We ran r2SCAN with HSE06 band edges on interstitial Ba in Ba2Si (Pnma) (in the growth that favours it most) (remark: further charges may be stable) and found that its defect formation energy of the +2 charge state for E_F at the valence band edge is 1.22 eV, its defect formation energy of the +1 charge state for E_F at the valence band edge is 1.51 eV and its defect formation energy of the 0 charge state for E_F at the valence band edge is 1.81 eV. When the (1 0 2) surface of ZnPt(CN)4 (zinc tetracyanoplatinate) (P42/mcm) (top layer CN, then CN and ZnPt, from the bulk band edges) is calculated with DFT-r2SCAN, the CBM depth below vacuum is 3.11 eV.